DFT results

Within PET-OMat-S+D3(BJ) (machine-learned potential), Sr5MgN2Sb2 (I4/mmm) is found to have a compression modulus of 52 GPa. Within DFT (PBEsol), ordered Mg0.5Zn0.5Se (P3m1) is found to have a compression modulus of 55 GPa. Within PET-OMat-S+D3(BJ) (machine-learned potential), InGaSe3 (Cmc21) is found to have a compression modulus of 34 GPa. Cs2KInBr3Cl (Pm) was studied in DFT (PBEsol), where its compression modulus equals 15 GPa. ScBiV2O8 (I-4m2) was studied in PET-OMat-S (machine-learned potential), where its compression modulus equals 126 GPa. ordered Sn0.375Si0.625 (P-43m) was studied in PET-OMat-S (machine-learned potential), where its compression modulus equals 61 GPa. Within DFT (PBEsol), Co2PtAl3 (P4/mmm) is found to have a compression modulus of 198 GPa. Within vdW-DF-C09, MgRuGa (Pmmm) is found to have a compression modulus of 106 GPa. Within hybrid DFT (HSE06), PtAl4Si (P4/mmm) is found to have a compression modulus of 113 GPa. Within DFT (PBEsol), PdNiSn2 (P4/mmm) is found to have a compression modulus of 122 GPa. ordered In0.8Al0.2Sb (R3m) was studied in PET-OMat-S (machine-learned potential), where its compression modulus equals 41 GPa. CaYTiPt2 (I-4m2) was studied in hybrid DFT (HSE06), where its compression modulus equals 96 GPa. Within PET-OMAD-S (machine-learned potential), Na3In3Se2S4 (C2/m) is found to have a compression modulus of 45 GPa. Sr2Pt3Sn (R-3m) was studied in DFT (PBEsol), where its compression modulus equals 110 GPa. Within DFT (PBEsol), Mg3Zn3S2Se2Te2 (P1) is found to have a compression modulus of 53 GPa. ordered Cd0.75Hg0.25S0.5Te0.5 (R3m) was studied in DFT (PBEsol), where its compression modulus equals 48 GPa. Within DFT (r2SCAN), Heusler TiPd2In is found to have a compression modulus of 159 GPa. ScAgCd2 (Fm-3m) was studied in HSE03, where its compression modulus equals 72 GPa. Within SevenNet-0 (machine-learned potential), La2TlO4F (C2/m) is found to have a compression modulus of 99 GPa. BaPdPO6 (P312) was studied in hybrid DFT (HSE06), where its compression modulus equals 120 GPa. Within DFT (PBEsol), CsCdP (P63/mmc) is found to have a compression modulus of 32 GPa. Within PET-OMat-S (machine-learned potential), Mg3Cd2ZnS6 (P-4m2) is found to have a compression modulus of 56 GPa. Within DFT (PBEsol), HfCdZn4 (P4/mmm) is found to have a compression modulus of 95 GPa. KSr4 (R-3m) was studied in DFT (PBEsol), where its compression modulus equals 10 GPa.